TASK gives Ga-site Cu near the a-Al2O3/a-InGa3Zn2O8 interface (distance to interface 1 = 0.4 Å, in a-InGa3Zn2O8, O coordination number 4) (remark: one site in one model; shallow levels aren't counted; includes a wider rearrangement of the stack; a broken-symmetry spin state; its depth differs with its charge) a q(EF = E_VBM), a-InGa3Zn2O8 of 4 e and a thermodynamically stable charge state for EF at the a-InGa3Zn2O8 CBM of -2 e.